Computed values

We ran DFT (PBE) on MgZnHf2O6 (R3) (remark: doubtful) and found that its volume is 11.9 Å³ per atom. When PdPtSi2 (Cc) (under biaxial strain of +2% in the (010) plane) is calculated with DFT (PBE), the lattice constant a is 7.243 Å, the lattice constant b is 11.92 Å, the lattice constant c is 5.753 Å, the density is 9.565 g/cm³, the mean distance to the nearest neighbour is 2.457 Å and the shortest distance from Si to its first shell of neighbours is 2.439 Å. We ran PW91 on NbRuCa2O6 (P4/mmm) and found that its density of states within about 0.2 eV of the Fermi level is 0.236 states/eV per atom, its spin polarisation near the Fermi level is -51.42 % and its largest spin moment on one atom is 0.855 μB. When MoVN2 (R-3m) (using the ZrMoN2 cell parameters) is calculated with WC, the net moment is 0.35 μB per atom. We ran PBE+U on RuCo3Li3O8 (R-3m) and found that its energy of formation is -1.63 eV per atom. When RuTiCa2O6 (P4/mmm) is calculated with MACE-MPA-0 (machine-learned potential) (remark: without LO-TO splitting), the top optical phonon is 730 cm⁻¹. When NiCoSi (F-43m) is calculated with LDA (VWN), the density of states within about 0.2 eV of the Fermi level is 1.551 states/eV per atom, the mean Fermi velocity is 1.985 10⁵ m/s, the spin polarisation near the Fermi level is -56.63 % and the largest spin moment on one atom is 0.811 μB. We ran PET-MAD-S 1.6+D3(BJ) (machine-learned potential) on ordered InTe0.25Se0.25S0.5 (P3m1) and found that its lowest optical phonon at the zone centre (negative if imaginary) is 19.45 cm⁻¹. When beta-quartz GeO2 is calculated with r2SCANh, the computed smallest direct gap is 5.031 eV. When GeO2 (rutile, P42/mnm) is measured, the band gap is 4.6 eV. When SnAg3P7 (P2_1/m) (under biaxial strain of +3% in the (001) plane) is calculated with r2SCAN meta-GGA, the hole mass (harmonic mean over directions) is 0.799 m_e and the mean in-plane stress, positive in tension is 4.149 GPa. When GaAlO3 (R32) (R32 order with 29% unlike pairs) is calculated with DFT (PBE) (remark: doubtful: it includes the strain energy of another functional's geometry), the energy relative to the R32 order with 71% unlike pairs is -1.483 meV/atom. When ordered AlP0.375As0.625 (Amm2) (using the Ga8P3As5 cell parameters) is calculated with r2SCAN meta-GGA, the hole mass (harmonic mean over directions) is 0.332 m_e. When ordered Hg0.8Zn0.2Se0.2Te0.8 (R3m) is calculated with LDA+SOC (remark: doubtful: it includes the strain energy of another functional's geometry), the energy of formation is -0.19 eV per atom. We ran PBE0@PBE on AuAgS (Cmcm) and found that its computed band gap is 1.87 eV. When W2Ti2C3Si (P-3m1) (+3.6% shear strain between [11-20] and [1-100]) is calculated with DFT (PBEsol), the density of states within about 0.4 eV of the Fermi level is 0.401 states/eV per atom, the energy relative to the unstrained cell is 6.013 meV/atom and the shear stress is 4.796 GPa. We ran DFT (PBEsol) on CoTiSi (P-62m) (under biaxial strain of -3% in the (0001) plane) and found that its volume is 12.2 Å³ per atom. We ran WC on ordered Ge0.5Sn0.5O2 (Cmmm) and found that its volume is 11.1 Å³ per atom. When NbTa2HfC4 (I4/mmm) is calculated with DFT (PBEsol), the volume is 11.2 Å³ per atom. We ran DFT (PBEsol) on a 2D form of ordered GeS1.5Se0.5 (remark: doubtful: the gap is so narrow that the bands may be crossed or inverted) and found that its computed band gap is 0.14 eV. We ran PBE+U on double perovskite FeIrLa2O6 and found that its lattice constant a is 5.575 Å, its lattice constant b is 5.751 Å, its lattice constant c is 9.679 Å and its β of the conventional cell is 124.9 °. When PbGe (P6_3mc) is calculated with PW91, the volume is 33.7 Å³ per atom. When ScLaO3 (P2_1/m) is calculated with DFT (PBEsol), the static permittivity is 15.4. In the lab, ScLaO3 (Pnma) shows a static permittivity of 30 (298 K). We ran DFT (PBE) on AlIn2PAs2 (Cm) and found that its shortest distance from Al to its first shell of neighbours is 2.378 Å and its longest distance from Al to its first shell of neighbours is 2.510 Å. When half-Heusler NiTbSb (F-43m) is calculated with DFT (PBEsol), the Poisson's ratio (Hill average) is 0.256, the longitudinal speed of sound in a polycrystal is 4.380 km/s, the transverse speed of sound in a polycrystal is 2.510 km/s and the elastic Debye temperature is 302.9 K.